r²SCAN+DMFT at 600 K with a fixed double counting, paramagnetic, with an assumed rate for phonons predicts that YMn6Sn6 [P6/mmm, No. 191] has an electrical resistivity at 600 K from dynamical mean-field theory of 221 μΩ·cm.
r²SCAN+DMFT at 600 K with a fixed double counting, paramagnetic, with an assumed rate for phonons predicts that Co21B6Sb2 [Fm-3m, No. 225] has an electrical resistivity at 600 K from dynamical mean-field theory of 100 μΩ·cm.
r²SCAN+DMFT at 600 K, paramagnetic, with an assumed rate for phonons gives Cu3RuO6 [R-3, No. 148] an electrical resistivity at 600 K from dynamical mean-field theory of 326 μΩ·cm and a DMFT Seebeck coefficient at 600 K of -22.8 μV/K.
r²SCAN+DMFT at 600 K with a fixed double counting, paramagnetic, with an assumed rate for phonons predicts that Fe4Co8GaSi3 [R-3m, No. 166] has an electrical resistivity at 600 K from dynamical mean-field theory of 171 μΩ·cm and a DMFT Seebeck coefficient at 600 K of -39.3 μV/K.
r²SCAN+DMFT at 600 K with a fixed double counting, paramagnetic, with an assumed rate for phonons predicts that MnSn2 [I4/mcm, No. 140] has an electrical resistivity at 600 K from dynamical mean-field theory of 111 μΩ·cm.
r²SCAN+DMFT at 600 K with a fixed double counting, paramagnetic, with an assumed rate for phonons predicts that Co [Fm-3m] (double counting: fixed, bands: r2scan, kelvin: 600) (remark: with mostly assumed scattering) has an electrical resistivity at 600 K from dynamical mean-field theory of 17 μΩ·cm.
r²SCAN+DMFT at 600 K with a fixed double counting, paramagnetic, with an assumed rate for phonons predicts that FeCo4Ga [P3m1] (double counting: fixed, bands: r2scan, kelvin: 600) has an electrical resistivity at 600 K from dynamical mean-field theory of 127 μΩ·cm and a DMFT Seebeck coefficient at 600 K of 2 μV/K.
r²SCAN+DMFT at 600 K with a fixed double counting, paramagnetic, with an assumed rate for phonons predicts that MnGaGe [P4/nmm, No. 129] has an electrical resistivity at 600 K from dynamical mean-field theory of 248 μΩ·cm and a DMFT Seebeck coefficient at 600 K of -2.7 μV/K.
r²SCAN+DMFT at 600 K with a fixed double counting, paramagnetic, with an assumed rate for phonons gives Cu2MnSn [Fm-3m, No. 225] an electrical resistivity at 600 K from dynamical mean-field theory of 148 μΩ·cm and a DMFT Seebeck coefficient at 600 K of 9.7 μV/K.
r²SCAN+DMFT at 600 K with a fixed double counting, paramagnetic, with an assumed rate for phonons predicts that Fe2Ni9Sb [P-3m1, No. 164] (double counting: fixed, bands: r2scan, kelvin: 600) has an electrical resistivity at 600 K from dynamical mean-field theory of 123 μΩ·cm.
r²SCAN+DMFT at 600 K with a fixed double counting, paramagnetic, with an assumed rate for phonons predicts that Fe8Co2Ga [C2/m, No. 12] has an electrical resistivity at 600 K from dynamical mean-field theory of 98 μΩ·cm and a DMFT Seebeck coefficient at 600 K of -1.6 μV/K.
r²SCAN+DMFT at 600 K with a fixed double counting, paramagnetic, with an assumed rate for phonons predicts that FeAl5 [I4/mcm, No. 140] (remark: with mostly assumed scattering) has an electrical resistivity at 600 K from dynamical mean-field theory of 83 μΩ·cm and a DMFT Seebeck coefficient at 600 K of -21.7 μV/K.
r²SCAN+DMFT at 600 K with a fixed double counting, paramagnetic, with an assumed rate for phonons gives ErFe4Ge2 [Pnnm, No. 58] an electrical resistivity at 600 K from dynamical mean-field theory of 182 μΩ·cm.
r²SCAN+DMFT at 600 K with a fixed double counting, paramagnetic, with an assumed rate for phonons predicts that Zr2Mn3Ni [P6_3/mmc, No. 194] (double counting: fixed, bands: r2scan, kelvin: 600) has an electrical resistivity at 600 K from dynamical mean-field theory of 113 μΩ·cm.
r²SCAN+DMFT at 600 K with a fixed double counting, paramagnetic, with an assumed rate for phonons gives Ho6Mn23 [Fm-3m] an electrical resistivity at 600 K from dynamical mean-field theory of 163 μΩ·cm and a DMFT Seebeck coefficient at 600 K of 4.9 μV/K.
r²SCAN+DMFT at 600 K with a fixed double counting, paramagnetic, with an assumed rate for phonons predicts that Mn8Co [I4/mmm] has an electrical resistivity at 600 K from dynamical mean-field theory of 123 μΩ·cm and a DMFT thermopower in the paramagnetic state at 600 K of -7 μV/K.
r²SCAN+DMFT at 600 K, paramagnetic, with an assumed rate for phonons gives Tl2Ru2O7 [Fd-3m] an electrical resistivity at 600 K from dynamical mean-field theory of 247 μΩ·cm and a DMFT Seebeck coefficient at 600 K of 13.6 μV/K.